{"compound": "Ti3Mo2Ga3H", "space_group": "P6_3/mcm", "method": "DFT (r2SCAN)", "density [g/cm³]": 7.09, "energy above competing phases [meV/atom]": 15, "cohesive energy [eV/atom]": 4.43, "states at Fermi level [per eV per atom]": 0.67}
{"compound": "Ra2ZnF6", "space_group": "Fm-3m", "method": "hybrid DFT (HSE06)", "theoretical least direct gap [eV]": 7.39}
{"compound": "boron nitride", "space_group": "R3m", "method": "hybrid DFT (HSE06)", "net magnetic moment [μB/atom]": 0.00}
{"compound": "thallium antimony sulfide", "space_group": "R-3m", "experiment": "TlSbS2 (P-1): band gap = 1.42 eV (thermal gap, conductivity vs temperature)", "method": "hybrid DFT (HSE06)", "theoretical band gap [eV]": 0.60}